First-principles data

Formula & Symmetry & Functional & Remark & Energy of mixing from Si3N4 and Ge3N4 in the Fd-3m structure [meV/atom] \\
\hline
Ge5 N8 Si1 & R-3m, #166 & revPBE+D3 & doubtful: it includes the strain energy of another functional's geometry & 3.287 \\